Calculated properties

| Compound | Space group | System | Theory | Remark | Result |
|---|---|---|---|---|---|
| Si_Ta substitutional defect in amorphous Ta50N32O18 | - | mean over sites | r²SCAN | a learned potential made the glass | QTAIM charge of Si 1.02 e; VB(Si) 10.8 Å^3; local moment on the Si atom 0.0 Bohr magnetons; nearest-neighbour distance from Si 2.00 Å |
| α-quartz silicon(IV) oxide | P3_221, trigonal | F interstitial defect (F_i), charge -1 | r²SCAN | - | mean QTAIM charge q(Si) of 2 atoms 2.8 Å from the centre of the defect 3.23 e; QTAIM charge of a single Si atom 2.9 Å away from the defect centre 3.22 e; QTAIM charge of a single Si atom 3.0 Å away from the defect centre 3.23 e; QTAIM charge of a single O atom 3.0 Å away from the defect centre -1.62 e; QTAIM charge of a single Si atom 3.3 Å away from the defect centre 3.23 e; QTAIM charge of a single O atom 3.4 Å away from the defect centre -1.60 e |
| added Si atom in a-TaN | - | relaxed from the largest voids, mean over sites | r²SCAN | a learned potential made the glass | Si Bader charge at the local minimum 0.47 e; Bader volume of Si at rest 13.2 Å^3; m_Si at the local minimum 0.0 Bohr magnetons; d_min(Si–X) at rest, X = any neighbouring atom 1.98 Å |
| am-Al2O3 with a surface OH concentration of 7.2 per nm² | - | Si atom (bonded to 2 H, and to O of the surface) of intact adsorbed SiH2, coverage 0.90 per nm² | r2SCAN on r2SCAN+rVV10 geometries | one small patch, and a learned potential made the glass; the surface is metastable, as it has a lower form; at best metastable, as a reacted form is lower; a bond of the surface opens | ground-state Bader charge of Si 1.45 e; Q_Bader of Si (final state, incl. core-hole charge) 1.24 e; number of electrons gained by the adsorbate on core-hole formation from Bader analysis, which overestimates the charge transfer 0.37 |
| 4H-SiC(0001) slab with one H atom bonded to each top-layer Si atom | - | surface Si atom (bonded to 3 C, and to O of the adsorbate; 0.1 Å below the adsorbate-free surface's top heavy atom) beside reacted RuO4 (split into ORu (on C and Si) and 3 × OH (with H from the slab, on Si)), coverage 1.02 per nm² | r2SCAN on r2SCAN+rVV10 geometries | other products may be lower | ground-state Bader charge of Si 2.88 e; Q_Bader of Si (final state, incl. core-hole charge) 2.11 e |
| disilicon dinitride oxide (Si2N2O) | Cmc2_1, orthorhombic | O vacancy paired with Al at the Si position (V_O–Al_Si), charge -1, atom: Si with 3 N at 1.78 to 1.79 Å, 1.4 Å from the defect | r²SCAN | the vacancy's electrons may be shared out unevenly | ground-state Bader charge of Si 1.67 e; shift in the QTAIM atomic charge of Si from its value in the defect-free crystal -1.46 e |
| bare β-Si3N4(0001) | - | surface Si atom (bonded to 3 N, and to Cl of the adsorbate; 0.3 Å below the adsorbate-free surface's top heavy atom) beside reacted SiH2Cl2 (split into ClH2Si (on N and Si) and Cl (on Si)), coverage 0.67 per nm² | r2SCAN on r2SCAN+rVV10 geometries | the surface is metastable, as it has a lower form; other products may be lower | ground-state Bader charge of Si 2.97 e; Q_Bader of Si (final state, incl. core-hole charge) 2.75 e |
| NiSi(010) (clean surface, Pnma indexing, b = shortest axis) | - | Si atom (bonded to 3 N, and to Ni of the surface) of intact adsorbed SiH(NMe2)3, coverage 0.89 per nm² | r2SCAN on r2SCAN+rVV10 geometries | the thin slab distorts; the surface is metastable, as it has a lower form; at best metastable, as a reacted form is lower | ground-state Bader charge of Si 2.58 e; Q_Bader of Si (final state, incl. core-hole charge) 2.01 e; number of electrons gained by the adsorbate on core-hole formation from Bader analysis, which overestimates the charge transfer 1.06 |
| cobalt disilicide (CoSi2) | Fm-3m, cubic | fluorite-type structure | r²SCAN | - | Bader charge of Si (on the site beside 4 Co and 6 Si) 0.61 e; Bader charge of Co (on the site beside 8 Si) -1.23 e |
| clean (100) surface of silicon with p(2×2) ordering of buckled dimers | - | surface Si atom (bonded to 4 Si; 1.5 Å below the surface's top heavy atom; one of 8 alike) | r2SCAN on r2SCAN+rVV10 geometries | - | ground-state Bader charge of Si 0.00 e; Q_Bader of Si (final state, incl. core-hole charge) -1.38 e |
| zinc monoxide (ZnO) | - | Si at the Zn position paired with Cu at the Zn position (Si_Zn–Cu_Zn), charge +1, atom: Si with 4 O at 1.63 to 1.67 Å, part of the defect | r²SCAN | - | ground-state Bader charge of Si 3.19 e |
| zinc-blende SiGe | F-43m | interstitial Si, an ordered alloy, charge 0 | r²SCAN | leaves out electrons in basins with no nucleus | QTAIM charge of a single Si atom 3.2 Å away from the defect centre 0.38 e; QTAIM charge of a single Si atom 3.5 Å away from the defect centre 0.33 e; mean QTAIM charge q(Si) of 2 atoms 3.8 Å from the centre of the defect 0.40 e; QTAIM charge of a single Si atom 4.1 Å away from the defect centre 0.34 e; QTAIM charge of a single Si atom 4.2 Å away from the defect centre 0.34 e; QTAIM charge of a single Ge atom 4.2 Å away from the defect centre -0.33 e |
| bare Co(0001) slab | - | Si atom (in Cl2Si; bonded to 2 Cl, and to 3 Co of the surface) of reacted Si2Cl6 (split into Cl3Si2 (on Co) and 3 × Cl (on Co)), coverage 1.19 per nm² | r2SCAN on r2SCAN+rVV10 geometries | other products may be lower | ground-state Bader charge of Si 1.44 e; Q_Bader of Si (final state, incl. core-hole charge) 0.63 e; number of electrons gained by the adsorbate on core-hole formation from Bader analysis, which overestimates the charge transfer 1.27 |
| bare MgO(100) surface | - | Si atom (bonded to 3 Cl and Si, and to O of the surface) of intact adsorbed Si2Cl6, coverage 0.71 per nm² | r2SCAN on r2SCAN+rVV10 geometries | a bond of the surface opens | ground-state Bader charge of Si 2.41 e; Q_Bader of Si (final state, incl. core-hole charge) 1.53 e; number of electrons gained by the adsorbate on core-hole formation from Bader analysis, which overestimates the charge transfer 0.29 |
| pristine (001) facet of C54-type TiSi2 | - | surface Si atom (bonded to Si and 4 Ti, and to O and Mo of the adsorbate; 0.1 Å below the adsorbate-free surface's top heavy atom) beside intact adsorbed MoO2Cl2, coverage 0.64 per nm² | r2SCAN on r2SCAN+rVV10 geometries | the thin slab distorts; the surface is metastable, as it has a lower form; partly dissociated, with a bond stretched by over 18%; at best metastable, as a reacted form is lower | ground-state Bader charge of Si 0.45 e; Q_Bader of Si (final state, incl. core-hole charge) -0.23 e |
| gaseous trisilane (Si3H8) | - | Si atom (bonded to 2 H and 2 Si), isolated molecule | r2SCAN on r2SCAN+rVV10 geometries | - | ground-state Bader charge of Si 1.38 e; Q_Bader of Si (final state, incl. core-hole charge) -0.01 e |